First-principles data

With rSCAN, we obtain for ordered Ta0.25Nb0.75W in Cmmm (+4.5% shear strain between [001] and [010]) a computed VBM–CBM gap of 0.00 eV.
With LDA, we obtain for ZrNiSi2 in Pmn21 (-1% biaxial strain in the (001) plane) a computed VBM–CBM gap of 0.00 eV.